Calculated properties

ordered GaAs0.2Sb0.8 in Cm / r2SCAN+SOC / volume per atom: 27.5 A^3/atom